Calculated properties

Ga2TeS [P-6m2], P3m1 order with 0% unlike pairs by rev-vdW-DF2 → volume per atom 26 Å³ per atom
SrCdGeSe4 [Ama2] by r2SCAN → average electron effective mass 0.46 mₑ
intermetallic Fe14AlGa [Cmmm] by PBEsol → formation enthalpy -0.1 eV per atom
AsS2 [P-3m1] by HSE06+D3(BJ) → N(E) within ~0.2 eV of E_F 0.303 states/eV per atom, average band velocity magnitude at E_F 7.059 10⁵ m/s, total energy with respect to the C2/m structure 116.2 meV per atom
intermetallic Pd4In3 [R-3] by HSE06 → volume per atom 17 Å³ per atom
orthorhombic zinc silicon nitride [Pna21], [001]–[100] shear strain: +3% by HSE06 → average nearest-neighbor distance ⟨d_NN⟩ 1.812 Å, shortest Si–neighbor distance in the first coordination shell 1.730 Å, longest Si–neighbour distance in the first coordination sphere 1.751 Å
intermetallic HfPd8 [I4/mmm] by PBEsol → N(E) within ~0.2 eV of E_F 0.941 states/eV per atom
zirconium iron germanide Zr4Fe7Ge6 [Im-3m], ε_biax = +3% in the (001) plane by PET-OMat-S (machine-learned potential) → E_strain 18.27 meV per atom, average in-plane stress (tensile positive) 6.295 GPa